the NiWO4 (010)/TeO2 (101) heterojunction was studied in r2SCAN+rVV10 with HSE06 band edges, where its VBO (NiWO4 relative to TeO2) equals 0.10 eV and its CBO (NiWO4 relative to TeO2) equals -0.14 eV.